CaMgPd (No. 62), r2SCAN-optimized geometry with lattice parameters b < a < c
functional: LAK + Boltzmann transport with a constant relaxation time
remark: the same calculation in r2SCAN missed its lab check on Hall coefficients for a constant mean free path
ordinary weak-field Hall coefficient at 295 K (negative if electron-like) (field along a): -1.99 ×10⁻¹⁰ m³/C
ordinary weak-field Hall coefficient at 295 K (negative if electron-like) (field along b): 0.146 ×10⁻¹⁰ m³/C
ordinary weak-field Hall coefficient at 295 K (negative if electron-like) (field along c): -0.848 ×10⁻¹⁰ m³/C
ordinary weak-field Hall coefficient at 295 K (negative if electron-like) (averaged over directions): -0.898 ×10⁻¹⁰ m³/C

amorphous In-Ga-Zn oxide (In:Ga:Zn = 5:1:6), Zn atom (bonded to 5 O; 3.97 Å from the defect) at an O vacancy holding two H (charge 0; as two H on metals; the missing O was bonded to 1 In and 3 Zn; nearest metals Zn at 1.9 Å, Zn at 1.9 Å, In at 2.1 Å, Zn at 2.2 Å and In at 3.6 Å)
functional: r²SCAN
remark: such values missed their lab check; a learned potential made the glass
quadrupole coupling C_Q of ⁶⁷Zn: 21.2 MHz
field-gradient asymmetry η: 0.89

CaSn (No. 63), r2SCAN-optimized geometry with lattice parameters c < a < b
functional: r2SCAN + Boltzmann transport with a constant mean free path
remark: not checked against measurements
transverse orbital magnetoresistance Δρ/ρ (averaged over three axes, with field times mean free path at 100 T nm): 0.56 %
transverse orbital magnetoresistance Δρ/ρ (averaged over three axes, with field times mean free path at 1000 T nm): 24 %
longitudinal orbital magnetoresistance Δρ/ρ (averaged over three axes, with field times mean free path at 100 T nm): 0.12 %
longitudinal orbital magnetoresistance Δρ/ρ (averaged over three axes, with field times mean free path at 1000 T nm): 3.7 %

gaseous BCpCl2⁻, doublet, anion of: dichloro(cyclopentadienyl)borane
functional: ωB97X-D3(BJ)
lowest Hirshfeld spin population on one Cl atom: 0.02
highest Hirshfeld spin population on one Cl atom: 0.03

one O2 molecule on free-standing pristine hexagonal bilayer SiO2, at the transition state for passing through
functional: RPBE-D3(0) on r2SCAN+rVV10 geometries
net spin moment: 2 μB

silicon carbide (No. 216), Te_Si at the (111) extrinsic stacking fault, q = 0
functional: r²SCAN
remark: the charge may not stay on the guest
Bader charge of Te (on the site nearest the fault plane): 1.26 e
distance from Te to its nearest atom (on the site nearest the fault plane): 2.117 Å
Bader charge of Te (far from the fault): 1.55 e
distance from Te to its nearest atom (far from the fault): 2.056 Å
relaxation volume (far from the fault): 8.2 Å³

the Σ3 (110) twist grain boundary in fcc Ir
functional: r²SCAN
remark: this method missed its lab check
grain boundary energy: 1.290 J/m²
excess volume per area: 0.36 Å

the gas-phase dissociative electron attachment e⁻ + SeHBr → SeH⁻ + Br
functional: CCSD(T)//ωB97X-D3(BJ)
remark: not checked against measurements
thermochemical threshold energy at 0 K: -0.09 eV